Simulation summary

At the r2SCAN shifted to the HSE06 gap level, Ra2AgScO4 (P4/mmm) shows a refractive index at 589 nm (E ⊥ c) of 2.14 and a RI at 589 nm (along c) of 2.25.
According to r2SCAN, Na2SiS3 (P21/c) has a calculated minimum direct energy gap of 4.04 eV.
According to r2SCAN, VMnRh4Ga2 (P4/mmm, No. 123) has an unscreened Drude plasma energy of 2.32 eV, a minimum Drude plasma frequency over polarization directions of 2.17 eV, a lowest plasmon energy of 14.80 eV, an opaque-surface solar absorptance α_sol of 46 %, a visible transmittance T_vis at a film thickness of 10 nm of 19 % and a bandwidth of hyperbolic dispersion of 0.00 eV.
At the r2SCAN+U level, K3Sr2UO6 (C2/m, No. 12) shows a calculated minimum direct energy gap of 2.71 eV and a calculated fundamental gap including spin–orbit effects of 2.46 eV.